Simulation summary

Formula, Symmetry, Case, Theory, Remark, Result
Sb2AsTe, C2/m, shear strain of +3% between the [010] and [100] directions, HSE, -, calculated band gap Eg 0.0 eV
CdSnCu2O4, Pmm2, -, GGA-PBEsol, doubtful, atomic volume 15 Å³/atom